DFT results

H8N2IBr [P4mm, #99] by DFT-PBEsol (remark: doubtful: it includes the strain energy of another functional's geometry) -> formation energy referenced to the P4/nmm phases of H4NI and H4NBr 2.656 meV atom⁻¹